Crystal & Case & Theory & Remark & Result \\
\hline
interstitial hydrogen in low-density amorphous InGaZnO$_4$ (5.24 g/cm³) & E$_F$ = E$_{CBM}$, μ = ½E(H$_2$) & HISS & a learned potential made the glass; not checked against measurements & sample-to-sample standard deviation of the lowest-energy-site formation energy, charge state +1 0.19 eV; standard deviation across samples of the formation energy at the most stable site in charge state -1 (hydride only for charge -1) 0.25 eV \\
oxygen vacancy in amorphous indium–gallium–zinc oxide (In:Ga:Zn atomic ratio 2:3:1) & E$_F$ = E$_{CBM}$, μ = ½E(O$_2$) & HISS & a learned potential made the glass; not checked against measurements & sample-to-sample standard deviation of the lowest-energy-site formation energy, charge state +2 0.27 eV; sample-to-sample standard deviation of the lowest-energy-site formation energy, charge state 0 0.21 eV \\